Computed values

crystal, space group, system, method, remark, result
IrNi3Si4, "Pm, No. 6", "(100) plane strained biaxially by +2%, remaining dimensions unchanged", GFN1-xTB (tight binding), doubtful: it relaxed to a cell whose proportions differ from the given one's by over 8%, E_strained − E_unstrained 8.449 meV per atom; half-trace of the in-plane stress tensor (compression negative) 4.084 GPa
C2SiSn, "P-4m2, No. 115", biaxially strained by +2.4% in the (001) plane, PBE, -, E_strained − E_unstrained 13.40 meV per atom; half-trace of the in-plane stress tensor (compression negative) 6.641 GPa
Si5Sn3, "R3m, No. 160", biaxially strained by +1.6% in the (0001) plane, GFN1-xTB (tight binding), -, E_strained − E_unstrained 4.255 meV per atom; half-trace of the in-plane stress tensor (compression negative) 1.678 GPa
Au5Sn, "R32, No. 155", biaxially strained by +1.5% in the (0001) plane, r2SCAN, "doubtful: the k-mesh, or the interpolation on it, may be too coarse", E_strained − E_unstrained 3.195 meV per atom; half-trace of the in-plane stress tensor (compression negative) 1.657 GPa
SiO2, C2/c, "-2.25% biaxial strain in the (001) plane, other dimensions held", non-SCC DFTB (tight binding), -, E_strained − E_unstrained 4.060 meV per atom; half-trace of the in-plane stress tensor (compression negative) -2.091 GPa
RuCoNiSi6, P3m1, "+2% uniaxial strain along [1-100], other dimensions held", SevenNet-l3i5 (machine-learned potential), -, E_strained − E_unstrained 3.019 meV per atom; uniaxial stress (tension positive) 3.442 GPa
Hf3O8V, "C2/m, No. 12", +1% axial strain in the [010] direction, CHGNet 0.3.0 (machine-learned potential), -, E_strained − E_unstrained 0.930 meV per atom; uniaxial stress (tension positive) 2.474 GPa
LaGa2, P6/mmm, +0.5% biaxial strain in the (0001) plane, PET-OMat-S (machine-learned potential), -, E_strained − E_unstrained 0.514 meV per atom; half-trace of the in-plane stress tensor (compression negative) 0.684 GPa
Mg3ZnO4, Cmmm, "+2.4% biaxial strain in the (001) plane, other dimensions held", AM05, -, E_strained − E_unstrained 12.49 meV per atom; half-trace of the in-plane stress tensor (compression negative) 8.401 GPa
AlInSb2, "P-4m2, No. 115", biaxially strained by -2.25% in the (001) plane, PET-MAD-S 1.6 (machine-learned potential), -, E_strained − E_unstrained 6.576 meV per atom; half-trace of the in-plane stress tensor (compression negative) -1.485 GPa
ZrTiO4 (zirconium titanate), "Pc, No. 7", +1.5% axial strain in the [100] direction, PET-MAD-S 1.6+D3(BJ) (machine-learned potential), -, E_strained − E_unstrained 1.936 meV per atom; uniaxial stress (tension positive) 3.817 GPa
PdNi6Al, P4/mmm, "+1.6% biaxial strain in the (001) plane, other dimensions held", EAM (force field), -, E_strained − E_unstrained 4.977 meV per atom; half-trace of the in-plane stress tensor (compression negative) 3.776 GPa
zinc-blende boron phosphide, -, biaxially strained by -1.5% in the (001) plane, PBEsol, -, E_strained − E_unstrained 6.628 meV per atom; half-trace of the in-plane stress tensor (compression negative) -6.151 GPa
cubic perovskite CsCdF3, Pm-3m, -0.8% biaxial strain in the (001) plane, PET-OMAD-S+D3(BJ) (machine-learned potential), -, E_strained − E_unstrained 0.959 meV per atom; half-trace of the in-plane stress tensor (compression negative) -1.124 GPa
GeSi3, "P2/m, No. 10", "(100) plane strained biaxially by -2.4%, remaining dimensions unchanged", SevenNet-0 (machine-learned potential), -, E_strained − E_unstrained 16.00 meV per atom; half-trace of the in-plane stress tensor (compression negative) -5.364 GPa
PSbSr, "P4/nmm, No. 129", biaxially strained by +2.4% in the (001) plane, PBE+D3, -, E_strained − E_unstrained 11.83 meV per atom; half-trace of the in-plane stress tensor (compression negative) 2.504 GPa
Ga2SSe, "P3m1, No. 156", "(0001) plane strained biaxially by -4.5%, remaining dimensions unchanged", PBE+D3(BJ), -, E_strained − E_unstrained 42.62 meV per atom; half-trace of the in-plane stress tensor (compression negative) -7.009 GPa
zinc silicate-II, -, biaxially strained by -3% in the (001) plane, PBE, -, E_strained − E_unstrained 8.910 meV per atom; half-trace of the in-plane stress tensor (compression negative) -3.678 GPa
Hg2Se4Sn, "I-4, No. 82", biaxially strained by -1% in the (001) plane, MACE-MPA-0+D3(BJ) (machine-learned potential), -, E_strained − E_unstrained 0.808 meV per atom; half-trace of the in-plane stress tensor (compression negative) -0.462 GPa
N5Ti4Zr, "Immm, No. 71", biaxially strained by +2% in the (001) plane, PET-OMAD-S (machine-learned potential), -, E_strained − E_unstrained 11.27 meV per atom; half-trace of the in-plane stress tensor (compression negative) 8.978 GPa
N2O3Zr3, "Cmc21, No. 36", "(001) plane strained biaxially by -2.25%, remaining dimensions unchanged", PBE, -, E_strained − E_unstrained 21.56 meV per atom; half-trace of the in-plane stress tensor (compression negative) -10.70 GPa
C3MoN3Ta5, "P3m1, No. 156", "+2% strain along the [11-20] axis, no transverse cell relaxation", PET-OMat-S (machine-learned potential), -, E_strained − E_unstrained 7.139 meV per atom; uniaxial stress (tension positive) 10.27 GPa
C2SiTi, "P3m1, No. 156", -3% axial strain in the [0001] direction, MACE-MPA-0 (machine-learned potential), -, E_strained − E_unstrained 7.855 meV per atom; uniaxial stress (tension positive) -6.840 GPa
Ga4S3Se5Tl4, "P3m1, No. 156", biaxially strained by +1% in the (0001) plane, PET-MAD-S 1.6+D3(BJ) (machine-learned potential), -, E_strained − E_unstrained 1.456 meV per atom; half-trace of the in-plane stress tensor (compression negative) 0.870 GPa
FePtPdNi, P2/m, "+4.5% uniaxial strain along [100], other dimensions held", EAM (force field), -, E_strained − E_unstrained 21.77 meV per atom; uniaxial stress (tension positive) 11.52 GPa
Hf3Ti2MoN6, Pm, -1.6% biaxial strain in the (010) plane, MACE-MPA-0 (machine-learned potential), -, E_strained − E_unstrained 7.260 meV per atom; half-trace of the in-plane stress tensor (compression negative) -6.927 GPa
IrPd2NiGe2, P-4m2, "+2.4% uniaxial strain along [100], other dimensions held", MACE-MPA-0 (machine-learned potential), -, E_strained − E_unstrained 5.003 meV per atom; uniaxial stress (tension positive) 4.367 GPa
GeHfNi, "F-43m, No. 216", biaxially strained by +2% in the (001) plane, MACE-MPA-0+D3(BJ) (machine-learned potential), -, E_strained − E_unstrained 10.36 meV per atom; half-trace of the in-plane stress tensor (compression negative) 4.969 GPa
PdSe2, Pa-3, +1.6% biaxial strain in the (111) plane, PET-MAD-S 1.6 (machine-learned potential), -, E_strained − E_unstrained 3.346 meV per atom; half-trace of the in-plane stress tensor (compression negative) 1.629 GPa
ScSi4Sn3, "Pm-3m, No. 221", "(001) plane strained biaxially by +1.5%, remaining dimensions unchanged", PET-OMat-S (machine-learned potential), -, E_strained − E_unstrained 3.543 meV per atom; half-trace of the in-plane stress tensor (compression negative) 1.546 GPa
La5O9Y, "P3m1, No. 156", biaxially strained by -0.75% in the (11-20) plane, PBE, -, E_strained − E_unstrained 0.836 meV per atom; half-trace of the in-plane stress tensor (compression negative) -1.057 GPa
Cu2O (cuprous oxide), "Pn-3m, No. 224", biaxially strained by +0.75% in the (001) plane, BLYP, -, E_strained − E_unstrained 0.333 meV per atom; half-trace of the in-plane stress tensor (compression negative) 0.447 GPa